Computed values

Task: estimate the PBEsol result for CuLuSb2 in P4/nmm.
Answer: superconducting coherence length in the clean limit 8177 nm, λ⟨ω²⟩ 58 meV², clean-limit London penetration depth 42 nm and ωln 9.1 meV

Task: estimate the r²SCAN result for Zn2NaRbP2 in Pmma.
Answer: high-frequency dielectric constant ε∞ 7.33